DFT results

Formula, Symmetry, Theory, E_f [eV/atom], observed
trigonal Rb3S4Te2Y3, "P-3m1, trigonal", r2SCAN+rVV10, -2.0, -
W4Mo4C3, P2/m, r²SCAN, 0.0, -
triclinic F12Li4Ni3, "P-1, triclinic", r2SCAN+U, -2.5, -
tetragonal ClFeO4W, "P4/nmm, tetragonal", r²SCAN, -1.9, -
orthorhombic P3RbZn2, "Imm2, orthorhombic", r²SCAN, -0.2, -
orthorhombic AsNiZr, "Pnma, orthorhombic", r²SCAN, -1.0, -
tetragonal MnO4Pt, "I41md, tetragonal", r2SCAN+U, -1.3, -
PbHf2O5, Amm2, PBE, -2.8, -
monoclinic HNO2V4, "Pm, monoclinic", r²SCAN, -1.4, -
trigonal ordered Hg0.5Cd0.5S, "P3m1, trigonal", r2SCAN+rVV10, -0.5, -
orthorhombic Cu3S4Sn, -, PBE, -0.3, -
orthorhombic CaLa2Os, "Pnma, orthorhombic", r²SCAN, -0.1, -
monoclinic MgO9V8, "C2/m, monoclinic", r²SCAN, -2.3, -
CoS2, Pnnm, r²SCAN, -0.5, "CoS2 (cattierite, Pa-3): formation enthalpy = -140.2 kJ/mol (298 K)"
trigonal CuKLi2Mo2O8, "P-3, trigonal", r²SCAN, -2.0, -
hexagonal AlV3Zr2, "P63/mmc, hexagonal", r²SCAN, -0.2, -